When AsS2 (space group No. 5) is calculated with HSE, the calculated band gap energy E_g of the free-standing monolayer is 3.12 eV.
When STeZr (space group No. 186) is calculated with HSE, the calculated band gap energy E_g of the free-standing monolayer is 0.43 eV.